Q: What does r2SCAN + Boltzmann transport with a constant relaxation time give for C15 LaIr2 (r2SCAN structure) (remark: this method missed its lab check on Hall coefficients for a constant mean free path)?
A: The ordinary weak-field Hall coefficient at 295 K (negative if electron-like) is -6.58 ×10⁻¹⁰ m³/C.

Task: estimate the HSE06 + Boltzmann transport with a constant mean free path result for rhombohedral Sr3Au2 (R-3) (r2SCAN structure) (remark: the same calculation in r2SCAN missed its lab check; the mean Hall coefficient's sign depends on the scattering that is assumed).
Answer: ordinary weak-field Hall coefficient at 295 K (negative if electron-like) (field along a) 3.26 ×10⁻¹⁰ m³/C, ordinary weak-field Hall coefficient at 295 K (negative if electron-like) (field along c) 7.43 ×10⁻¹⁰ m³/C and ordinary weak-field Hall coefficient at 295 K (negative if electron-like) (averaged over directions) 4.65 ×10⁻¹⁰ m³/C

Q: What does PBEsol + Boltzmann transport with a constant relaxation time give for B1 YBi (r2SCAN structure) (remark: the same calculation in r2SCAN missed its lab check on Hall coefficients for a constant mean free path; without dispersion, so weakly bound layers or chains may lie too far apart; the mean Hall coefficient's sign depends on the scattering that is assumed)?
A: The ordinary weak-field Hall coefficient at 295 K (negative if electron-like) is 6.72 ×10⁻¹⁰ m³/C.

Task: estimate the r2SCAN + Boltzmann transport with a constant relaxation time result for Sc3Ni4Si4 (Immm) (r2SCAN structure, axes a < b < c) (remark: this method missed its lab check on Hall coefficients for a constant mean free path; a component's sign depends on the scattering that is assumed).
Answer: ordinary weak-field Hall coefficient at 295 K (negative if electron-like) (field along a) 6.56 ×10⁻¹⁰ m³/C, ordinary weak-field Hall coefficient at 295 K (negative if electron-like) (field along b) 4.10 ×10⁻¹⁰ m³/C, ordinary weak-field Hall coefficient at 295 K (negative if electron-like) (field along c) 1.29 ×10⁻¹⁰ m³/C and ordinary weak-field Hall coefficient at 295 K (negative if electron-like) (averaged over directions) 3.98 ×10⁻¹⁰ m³/C